DFT results

PtPb3Bi (P4_2/mnm, #136), r2SCAN-optimized geometry by HSE06 (remark: without dispersion, so weakly bound layers or chains may lie too far apart) -> ballistic conductance per unit area across the (001) plane 0.433 ×10¹⁵ S/m², ballistic conductance per unit area across the (100) plane 0.282 ×10¹⁵ S/m², ballistic conductance per unit area across the (110) plane 0.277 ×10¹⁵ S/m², ballistic conductance per unit area across the (101) plane 0.422 ×10¹⁵ S/m², ballistic conductance per unit area across the (111) plane 0.410 ×10¹⁵ S/m²
Ti5Si3 (P63/mcm) by HSE06 (remark: not checked against measurements; this method has a lower state, which isn't used) -> ballistic conductance per unit area across the (0001) plane 0.368 ×10¹⁵ S/m², ballistic conductance per unit area across the (10-10) plane 0.261 ×10¹⁵ S/m², ballistic conductance per unit area across the (11-20) plane 0.260 ×10¹⁵ S/m², ballistic conductance per unit area across the (10-11) plane 0.348 ×10¹⁵ S/m², average Sharvin conductance per unit area over all plane orientations 0.316 ×10¹⁵ S/m²